DFT results

dissociation of adsorbed N(CH3)2 into adsorbed CH3NCH2 and H on Si/Ti-terminated C54 TiSi2(131) (a < b < c setting)
functional: RPBE//rev-vdW-DF2
activation barrier from the adsorbed reactant: 1.47 eV

gas-phase reaction TaF5(NHMe2) → TaF5 + HNMe2
functional: a collision-limit estimate on CCSD(T)//PBE0-D3(BJ)
remark: not checked against measurements
log10 of an upper bound on the high-pressure rate constant in s⁻¹ (200 °C): 1.6
log10 of an upper bound on the high-pressure rate constant in s⁻¹ (300 °C): 4.5
log10 of an upper bound on the high-pressure rate constant in s⁻¹ (400 °C): 6.5

the fcc Ir(111) / Os2Al3-type Ru2Al3(110) junction, listed from the bottom up, matched at 15:3 surface cells, strained by up to 2.1%, each crystal's close-packed rows turned from the last one's by 25°
functional: r2SCAN
remark: an idealized interface
net Bader charge per area of the lower Ir: -6.2 e/nm²
net Bader charge per area of the upper Ru2Al3: 6.2 e/nm²

SiH3Cl adsorbed on Si-terminated ZrSi2(021) (axes c < a < b)
functional: optB88-vdW//rev-vdW-DF2
remark: the same calculation in rev-vdW-DF2 missed its lab check
adsorption energy (negative if bound): -0.52 eV
formation energy (against SiH4(g), HCl(g) and H2(g)): -1.30 eV

gaseous InBr3(C2H4)⁺, doublet, cation of: tribromo(ethylene)indium
functional: ωB97X-D3(BJ)
zero-point energy: 1.521 eV

free-standing (110) slab of polar orthorhombic (Pca21) ZrO2 with 8 cation layers, polar along c, peroxide formed by adding 1 O to each face of the 37 Å² cell
functional: r2SCAN+rVV10
remark: not checked against measurements; the k-mesh can miss a band edge
ionisation energy (mean of both faces): 6.15 eV
electron affinity (mean of both faces): 2.48 eV
theoretical band gap (counting any surface states): 3.7 eV

the aqueous oxidation of the Si-Si bond of Si(SiH3)F2-SiH3 (a cluster model of silicon) by HO2⁻, 3 further explicit waters, etchant at 1 mol/L, multistep oxidation
functional: LC-ωPBE-D3(BJ)/SMD//B3LYP-D4
remark: this method missed its lab check; the change with temperature is unreliable
log10 of the Eyring rate per bond in s⁻¹ (80 °C, 1 mol/L of etchant): 6.3

t-phase ZrO2 (P42/nmc) with 6.25% Sc (cation-site basis) and 1.56% compensating O vacancies (O-site basis), ε_xx = ε_yy = -1% referred to the polar phase's (001) plane, this phase's own lowest-energy orientation, one SQS realization, Zr30Sc2O63
functional: HSE06 on r2SCAN+rVV10 geometries
remark: not checked against measurements
highest filled level relative to the polar Pca21 film's (aligned at the anions): -0.13 eV
lowest empty level relative to the polar Pca21 film's (aligned at the anions): 0.49 eV

gas-phase reaction Al(CH3CH(CH3)O)(C2H5)2 → Al(C2H5)2(CH3) + CH3CHO
functional: PBE0-D3(BJ)
remark: not checked against measurements
reaction enthalpy at 298 K: 178.9 kJ/mol
reaction entropy at 298 K and 1 bar: 191 J/(mol K)

L12 LaTl3 (space group Pm-3m, #221), r2SCAN-optimized geometry
functional: PBEsol + Boltzmann transport with a constant mean free path
remark: not checked against measurements
transverse orbital magnetoresistance Δρ/ρ (averaged over three axes, with field times mean free path at 100 T nm): 3.7 %
transverse orbital magnetoresistance Δρ/ρ (averaged over three axes, with field times mean free path at 1000 T nm): 62 %
longitudinal orbital magnetoresistance Δρ/ρ (averaged over three axes, with field times mean free path at 100 T nm): 2.1 %
longitudinal orbital magnetoresistance Δρ/ρ (averaged over three axes, with field times mean free path at 1000 T nm): 32 %

InGaZnO4 (R3m) with Ce on 25% of the In sites (3.1×10²¹ cm⁻³), crystal with Ga and Zn in separate layers, periodic array of neutral dopants, at the undoped r2SCAN lattice, no spin-orbit coupling
functional: r2SCAN
remark: not checked against measurements; dopant states pin the Fermi level, so the carrier count is an estimate
mean energy of the minority-spin Ce f level in the conduction band (above the valence band edge): 4.82 eV
bottom of the minority-spin Ce f level in the conduction band (above the valence band edge): 4.57 eV
top of the minority-spin Ce f level in the conduction band (above the valence band edge): 5.38 eV
filling of the minority-spin Ce f level in the conduction band: 0.0 %
share on Ce of the minority-spin Ce f level in the conduction band: 91 %

gas-phase abstraction pathway from SiH2Cl2 + SiCl3 to SiH2Cl + SiCl4
functional: CCSD(T)//ωB97X-D3(BJ)
reaction enthalpy at 298 K: 3.8 kJ/mol